We ran r2SCAN+rVV10 on the reaction [C4H3N]H* + HfCp(NMe2)3 → [C4H3N]Hf(C5H5)(NMe2)2* + HNMe2 (HfCp(NMe2)3 = (cyclopentadienyl)tris(dimethylamido)hafnium) at a full inhibitor layer of pyrrole (bound by pyrrole → C4H4N* + ½ H2; 4.7 per nm²) on pristine W(110) (1.48 nm² cell) (remark: an unconfirmed saddle) and found that its reacting H-N distance at the transition state (shorter of two) is 1.05 Å, its reacting H-N distance at the transition state (longer of two) is 1.74 Å, its reacting Hf-N distance at the transition state (shorter of two) is 2.34 Å and its reacting Hf-N distance at the transition state (longer of two) is 3.25 Å. We ran r2SCAN+rVV10 on the reaction N-H* + Hf(NMe2)4 → N-Hf(NMe2)3* + HNMe2 (Hf(NMe2)4 = tetrakis(dimethylamido)hafnium) at a full inhibitor layer of methanesulfonic acid (bound by MeSO3H + NH2* → CH3SO3* + NH3; 3.4 per nm²) on amorphous Si3N4 film surface with NH2 and NH site densities of 4.3 and 4.3 nm⁻², respectively (1.16 nm² cell) (remark: one patch of a glass that a learned potential made; the slab has a lower form) and found that its reacting H-N distance at the transition state (shorter of two) is 1.02 Å, its reacting H-N distance at the transition state (longer of two) is 2.20 Å, its reacting Hf-N distance at the transition state (shorter of two) is 2.29 Å and its reacting Hf-N distance at the transition state (longer of two) is 3.09 Å. When the reaction [C4H9O3P]H* + Hf(NEtMe)4 → [C4H9O3P]Hf(NEtMe)3* + HNEtMe (Hf(NEtMe)4 = tetrakis(ethylmethylamido)hafnium) at a full inhibitor layer of butylphosphonic acid (bound by BuPO3H2 + OH* → PC4H10O3* + H2O; 3.3 per nm²), less one molecule per cell, on OH-terminated amorphous HfO2 (6.7 OH nm⁻²) (1.19 nm² cell) is calculated with r2SCAN+rVV10 (remark: an unconfirmed saddle; one patch of a glass that a learned potential made), the reacting H-N distance at the transition state is 1.44 Å, the reacting Hf-O distance at the transition state is 4.04 Å, the reacting O-H distance at the transition state is 1.12 Å and the reacting Hf-N distance at the transition state is 2.15 Å. We ran r2SCAN+rVV10 on the reaction O-H* + Hf(NMe2)4 → O-Hf(NMe2)3* + HNMe2 (Hf(NMe2)4 = tetrakis(dimethylamido)hafnium) at a full inhibitor layer of ethanol (bound by EtOH + OH* → C2H5O* + H2O; 4.1 per nm²), less one molecule per cell, on OH-terminated amorphous TiO2 (4.1 OH nm⁻²) (1.46 nm² cell) (remark: one patch of a glass that a learned potential made) and found that its reacting H-N distance at the transition state is 2.28 Å, its reacting Hf-O distance at the transition state is 2.39 Å, its reacting O-H distance at the transition state is 0.98 Å and its reacting Hf-N distance at the transition state is 2.19 Å. We ran r2SCAN+rVV10 on the reaction O-H* + Mo(NMe2)4 → O-Mo(NMe2)3* + HNMe2 (Mo(NMe2)4 = tetrakis(dimethylamido)molybdenum) at a full inhibitor layer of (dimethylamino)trimethylsilane (bound by SiMe3(NMe2) + H* → SiC3H9* + C2H7N; 2.7 per nm²), less one molecule per cell, on amorphous Al2O3 with 7.2 OH per nm² (1.11 nm² cell) (remark: its electronic state is in doubt; one patch of a glass that a learned potential made; the slab has a lower form) and found that its reacting H-N distance at the transition state is 1.41 Å, its reacting Mo-O distance at the transition state is 2.24 Å, its reacting O-H distance at the transition state is 1.12 Å and its reacting Mo-N distance at the transition state is 2.24 Å. When the reaction O-H* + Hf(NMe2)4 → O-Hf(NMe2)3* + HNMe2 (Hf(NMe2)4 = tetrakis(dimethylamido)hafnium) at a full inhibitor layer of acetylacetone (enol) (bound by Hacac + OH* → C5H7O2* + H2O; 3.0 per nm²) on hydroxylated (-111) surface of monoclinic ZrO2, with 4.5 bridging OH groups per nm² (1.33 nm² cell) is calculated with r2SCAN+rVV10 (remark: an unconfirmed saddle), the reacting H-N distance at the transition state is 1.03 Å, the reacting Hf-O distance at the transition state is 2.87 Å, the reacting O-H distance at the transition state is 1.82 Å and the reacting Hf-N distance at the transition state is 2.23 Å. When the reaction O-H* + Hf(NEtMe)4 → O-Hf(NEtMe)3* + HNEtMe (Hf(NEtMe)4 = tetrakis(ethylmethylamido)hafnium) at a full inhibitor layer of butylphosphonic acid (bound by BuPO3H2 + OH* → PC4H10O3* + H2O; 3.4 per nm²), less one molecule per cell, on OH-terminated amorphous SiO2 (4.1 OH nm⁻²) (1.45 nm² cell) is calculated with r2SCAN+rVV10 (remark: an unconfirmed saddle; one patch of a glass that a learned potential made; the slab has a lower form), the reacting H-N distance at the transition state is 1.03 Å, the reacting Hf-O distance at the transition state is 2.96 Å, the reacting O-H distance at the transition state is 1.72 Å and the reacting Hf-N distance at the transition state is 2.42 Å. We ran r2SCAN+rVV10 on the reaction [C2H2N3]H* + Hf(NMe2)4 → [C2H2N3]Hf(NMe2)3* + HNMe2 (Hf(NMe2)4 = tetrakis(dimethylamido)hafnium) at a full inhibitor layer of 1,2,4-triazole (bound by triazole → C2H3N3*; 3.8 per nm²) on pristine Ru(0001) (1.57 nm² cell) and found that its reacting H-N distance at the transition state (shorter of two) is 1.29 Å, its reacting H-N distance at the transition state (longer of two) is 1.32 Å, its reacting Hf-N distance at the transition state (shorter of two) is 2.27 Å and its reacting Hf-N distance at the transition state (longer of two) is 3.41 Å.